First-principles data

| Crystal | Space group | System | Method | Remark | Result |
|---|---|---|---|---|---|
| gaseous LaCl2(NHMe) | - | name: dichloro(methylamido)lanthanum | ωB97X-D3(BJ) | - | Hirshfeld atomic charge of La 0.96 e; net charge on each Cl atom from Hirshfeld population analysis -0.36 e; Hirshfeld charge on the methylamido ligand -0.23 e |
| reaction cyclo[C(CH2CH3)CH2CH2CHCH]* → EtCpH* + H* on Si-terminated NiSi2(111) | - | EtCpH: 1-ethylcyclopentadiene | rev-vdW-DF2 | this method missed its lab check; the barrier may be too low, as DFT didn't follow the whole path | activation energy (E$_a$) relative to the adsorbed reactant state 1.17 eV |
| adsorbed CH$_3$CH(CH$_3$)NCCH$_3$ on Si-terminated CoSi$_2$(111) | - | - | rev-vdW-DF2 | - | net Bader charge of the adsorbate -0.61 e; adsorbate-induced work function change, one adsorbate per 1.12 nm² -1.06 eV; ω$_{max}$ of the adsorbate (harmonic) 3025 cm⁻¹ |
| the gas-phase dissociation ZrCl(NMe2)⁺ → Zr(NMe2) + Cl⁺ | - | - | ωB97M-V//ωB97X-D3(BJ) | not checked against measurements; a ground state's spin is unsure | energy of dissociation at 0 K 12.03 eV |
| TaH(CH$_3$)$_2$Cl$_2$···AlH$_2$(CH$_3$) product complex formed by gas-phase ligand exchange between Ta(CH$_3$)$_3$Cl$_2$ and AlH$_3$ | - | singlet | ωB97X-D3(BJ) | - | Ta-C internuclear distance for the bond broken in going from reactants to products 4.20 Å; Mayer bond index of the Ta-C bond that the reaction cleaves 0.00; Al-H internuclear distance for the bond broken in going from reactants to products 2.33 Å; Mayer bond index of the Al-H bond that the reaction cleaves 0.10; separation of the tantalum and hydrogen atoms between which the reaction forms a bond 1.76 Å; Mayer bond order of the Ta–H bond formed in the reaction 0.87 |
| process IrCl2Br(g) + e⁻ → IrClBr(g) + Cl⁺(g) + 2e⁻ | - | - | CCSD(T)//ωB97X-D3(BJ) | not checked against measurements | thermochemical threshold at 0 K 15.38 eV |
| 1T-HfSe$_2$ (monolayer, free-standing), defect: Al adatom | - | - | r2SCAN+rVV10 | - | most stable charge state for E$_F$ at midgap 1 e |
| alpha-quartz silicon dioxide | - | carbon replacing oxygen next to gallium replacing silicon, charge -1, spin 1, about C1 symmetry, nucleus: Ga with 3 O at 1.81 to 1.82 Å and 1 C at 1.89 Å, part of the defect, 1.89 Å from the atom with the most spin | hybrid DFT (HSE06) | - | ⁶⁹Ga quadrupolar coupling constant C$_Q$ -28.3 MHz; asymmetry of the EFG tensor 0.23; Voronoi spin population of the atom 0.027 electrons; site-projected net spin of s character (PAW sphere) -0.010 electrons; integrated p spin density inside the atomic PAW sphere -0.004 electrons; atomic d spin population ρ$_d$ (PAW sphere) 0.024 electrons |
| hcp Ru (10-13)[1-210] symmetrical tilt grain boundary containing Al | - | substituting for Ru, 2.25 solute atoms per nm² | PBEsol + Landauer transport | the same calculation in r2SCAN missed its lab check on pure metals' clean boundaries; may not be converged | Δγ$_{GB}$ (specific resistance change from the clean GB) 0.158 fΩ m²; Sharvin-corrected specific resistance 0.479 fΩ m²; average probability of electron reflection 45.5 %; areal Landauer conductance 0.9514 ×10¹⁵ S/m² |
| elemental silicon-I | - | substitutional palladium next to hydrogen at an interstitial site, charge 0, spin 1/2, about C1 symmetry, nucleus: Si with 3 Si at 2.33 to 2.37 Å, 1 Pd at 2.41 Å and 1 H at 2.57 Å, with the most spin | PBEsol on HSE06 geometries | - | Voronoi spin population of the atom 0.180 electrons |
| a free-standing (101) film of 8 cation layers cut from polar orthorhombic (Pca21) ZrO2 | - | polar axis c, 1×2 cell, with 3 × (OH⁻ added on the positive face and H⁺ added on the negative face) per 74 Å² cell | r2SCAN+rVV10 | not checked against measurements | ratio of mid-film to bulk polar displacement along the bulk polar direction 139 %; in-plane cation–anion polar displacement magnitude δ$_∥$ at the film center 0.264 Å; mid-slab polar offset of cations from anions in the direction of the positive surface 0.304 Å |
| NiF2(110) | - | reaction NiCl* + F* → Ni vacancy + NiFCl(g) at a top Ni atom (originally bonded to 5 F), 1.20 nm² cell | r2SCAN+rVV10 | not checked against measurements; a state may be metastable | etch product desorption energy 5.07 eV |
| gaseous Co(CO)2(NO)(PH3) | - | name: dicarbonyl(nitrosyl)(phosphine)cobalt | ωB97M-V without VV10//ωB97X-D3(BJ) | not checked against measurements; spin-contaminated | electronic contribution to the mean static polarizability 15.6 Å³ |
| *NH$_3$ + *O → *NH$_2$ + *OH on Mo(110) | - | - | harmonic transition-state theory on rev-vdW-DF2 | this method missed its lab check on barriers; the barrier may be too low, as DFT didn't follow the whole path | log10 k$_b$ (s⁻¹ per site, unit coverages) at 300 °C 7.8 |
| low-density non-crystalline InGaZnO$_4$ (mass density 5.53 g/cm³) | - | O atom (bonded to 1 In and 2 Ga at 1.88 to 2.18 Å), defect-free, quenched sample 6 | r2SCAN with semicore states | such values missed their lab check; a learned potential made the glass | ¹⁷O quadrupole coupling C_Q (eQV_zz/h) 3.97 MHz |
| LuRu | Pm-3m | - | r2SCAN + spin-orbit coupling + Boltzmann transport | the same calculation in r2SCAN missed its lab check | phonon-limited electrical resistivity at 295 K 7.59 micro-ohm cm; phonon-limited electrical resistivity at 373 K 9.68 micro-ohm cm; phonon-limited electrical resistivity at 673 K 17.0 micro-ohm cm |
| thermal ALD of Rh on Rh(111) from Rh(acac)(CO)2, then O3, then H2 | - | doses: 10 Pa for 2 s then 100 Pa for 10 s then 100 Pa for 10 s, with 5 s purges, acac: acetylacetonate | a mean-field microkinetic model on optB88-vdW//rev-vdW-DF2 (worse than guessing on published processes) | this model missed its lab check; the model has no sink for the precursor's carbon, so any that stays limits growth | T$_{min}$ of the ALD window (scan range 50–400 °C) 75 °C |
| the gas-phase abstraction Ni(tmeda)Cl2 + CH3 → Ni(tmeda)Cl + CH3Cl | - | tmeda: tetramethylethylenediamine | r2SCAN-D4//ωB97X-D3(BJ) | the same calculation in ωB97M-V missed its lab check on activation energies; spin-contaminated; a far lower saddle may exist | H(TS) − H(separated reactants) at 298 K on the doublet (S = 1/2) surface 58.1 kJ/mol |
| β-Si3N4(0001) with 6.0 NH2 and 6.0 NH per nm² | - | band of the wag of NH2 bonded to Hf and Si (the 3rd highest in wavenumber of 3 such; one mode per cell) at the reacting site before the step N-HfCl3* + NH3 → N-HfCl2(NH2)* + HCl (earlier: HfCl4 binds at N-H and loses Cl as HCl), 1.5 nm² cell | DFT-PBEsol | not checked against measurements; less sure, as it couples to atoms that were held | out-of-plane IR intensity per cell 16 km/mol |
| interstitial O at the coincidence interface of C54 TiSi2(001) with Ru(0001) | - | one solute atom per 0.79 nm², matched at 1:3 surface cells, rotated by 29.9°, Ru strained by 2% and 1.4%, with a the shortest axis and c the longest | RPBE | the same calculation in r2SCAN missed its lab check; an idealized interface, with no sites tried inside the Ru; the conductor would break within itself first | free-surface minus interface segregation energy per solute atom (Rice-Wang, negative = embrittling), with the solute on the TiSi$_2$ fracture surface -2.45 eV |
| H$_3$PO$_4$-assisted hydrolysis of the Si–N bond in the silicon nitride cluster model SiH(OH)$_2$-NHSiH$_3$ in aqueous solution | - | 3 further explicit waters, etchant at 1 mol/L, associative path | PBE0-D3(BJ)/SMD//B3LYP-D4 | this method missed its lab check | ΔG(separated reactants → reactant complex) at 25 °C 6.5 kJ/mol; first transition-state free energy referenced to the reactants at infinite separation (silicon–oxygen bond formation, 25 °C) 42.9 kJ/mol; G$_{rel}$ of the 1st intermediate (adduct, T = 25 °C, referenced to separated reactants) 23.2 kJ/mol; relative free energy at 25 °C of the adduct formed as the second intermediate, with the sum of the isolated reactants set to zero 11.3 kJ/mol; G(TS3, Si-N breaking) − ΣG(isolated reactants) at 25 °C 14.8 kJ/mol; ΔG$_{PC}$ relative to isolated reactants (T = 25 °C) -34.9 kJ/mol |
| gaseous InMe(SMe) | - | name: (methanethiolato)(methyl)indium | binary-encounter-Bethe (BEB) theory on Hartree-Fock orbitals with an ωB97M-V threshold | not checked against measurements | total cross section for ionization by electron impact at 50 eV 13.8 Å²; total cross section for ionization by electron impact at 70 eV 14.2 Å²; total cross section for ionization by electron impact at 100 eV 13.5 Å²; total cross section for ionization by electron impact at 200 eV 10.6 Å²; total cross section for ionization by electron impact at 500 eV 6.22 Å²; total cross section for ionization by electron impact at 1000 eV 3.79 Å² |
| gas-phase silylation Cu(P(CH3)3)Cp + SiH4 → Cu(P(CH3)3)(SiH3) + CpH | - | - | PW6B95-D3(BJ)//ωB97X-D3(BJ) | not checked against measurements | ΔH of reaction at 298 K 83.6 kJ/mol |
| amorphous oxide with a metal composition of In:Ga:Zn = 3:1:2 | - | O atom (bonded to 4 In; 2.98 Å from the defect) at interstitial H (charge -1; as a hydroxyl; nearest metals In at 2.3 Å, In at 2.4 Å, In at 2.4 Å, In at 2.8 Å and In at 2.9 Å) | HSE06 on r2SCAN geometries | such values missed their lab check; a learned potential made the glass; it may ionize in a larger cell; metals trap two of the electrons, and in HSE06 such forms are almost never as stable as charge +1 | ¹⁷O quadrupole coupling C_Q (eQV_zz/h) 2.03 MHz |
| hydroxylated m-HfO$_2$(-111) slab with 2.3 singly coordinated and 2.3 bridge-bonded OH groups per nm² of surface | - | C atom (bonded to 2 H and 2 C; one of 2 alike) of intact adsorbed BuSH, coverage 0.76 per nm² | r2SCAN ΔSCF on r2SCAN+rVV10 geometries | not checked against measurements | core-level C 1s binding-energy shift (relative to C bonded to 2 H and 2 C in gaseous BuSH, 1.52 and 1.53 Å from its heavy neighbours) -0.80 eV; initial-state part of the C 1s shift (relative to C bonded to 2 H and 2 C in gaseous BuSH, 1.52 and 1.53 Å from its heavy neighbours) 0.28 eV; final-state (screening) part of the C 1s shift (relative to C bonded to 2 H and 2 C in gaseous BuSH, 1.52 and 1.53 Å from its heavy neighbours) -1.08 eV |
| fluorine adatom on the silicon-terminated Mo$_3$Si(110) surface | - | - | optB88-vdW//rev-vdW-DF2 | the same calculation in rev-vdW-DF2 missed its lab check on binding energies | Gibbs adsorption energy within the harmonic approximation at 200 °C and 10 Pa -4.08 eV; Gibbs adsorption energy within the harmonic approximation at 300 °C and 10 Pa -3.87 eV; Gibbs adsorption energy within the harmonic approximation at 400 °C and 10 Pa -3.67 eV |
| gaseous As(O)H⁻ | - | doublet, anion of: hydridooxoarsenic | ωB97X-D3(BJ) | - | harmonic wave number ν̃ of vibration 1 of 3 in order of increasing energy 807 cm⁻¹; harmonic wave number ν̃ of vibration 2 of 3 in order of increasing energy 862 cm⁻¹; harmonic wave number ν̃ of vibration 3 of 3 in order of increasing energy 1866 cm⁻¹ |
| V_N near the interface of SiO$_2$ and Si$_3$N$_4$, with SiO$_2$ on top | - | 1.8 Å into the amorphous Si3N4 from interface 1, at a site bonded to 3 Si | hybrid DFT (HSE06) | one site in one model | net spin moment, q = -1 0.00 Bohr magnetons; shortest Si-Si distance across the vacancy in charge state -1 2.49 Å |
| an extra Cu atom in amorphous ZrSiO4 | - | charge +2, mean over cells' lowest sites | DFT (r2SCAN) | this method missed its lab check; a learned potential made the glass | first-neighbour distance of the Cu atom 1.84 Å |
| single adatom of Cu on W(110) with one quarter of its top-layer sites taken by Pd | - | - | r2SCAN+rVV10 | the added element's arrangement is assumed | nearest-neighbour distance to W at the saddle point for the most facile hop 2.44 Å; vertical distance above the clean surface's outermost atom at the saddle of the minimum-barrier hop 1.87 Å; net atomic charge from Bader analysis at the saddle of the easiest hop -0.06 e; absolute Hirshfeld spin moment of the adatom at the saddle point of the easiest hop 0.00 Bohr magnetons |
| gaseous HfCl2I⁻ | - | anion of: dichloroiodohafnium | ωB97M-V//ωB97X-D3(BJ) | - | spin multiplicity of the lowest electronic state 1 |
| hydroxylated wurtzite ZnO(0001), with 5.6 bridging OH per nm² | - | reaction O-H* + SnI4 → O-SnI3* + HI (first ligand exchange), 1.08 nm² cell | r2SCAN+rVV10 | not checked against measurements; the polar slab has an unscreened field | adsorption energy before reaction (negative if bound) -3.07 eV; reaction energy with both reactants and products at infinite separation -1.08 eV; pre-desorption reaction energy, from separated reactants to adsorbed products -1.19 eV; E$_{des}$ of the gaseous product 0.11 eV |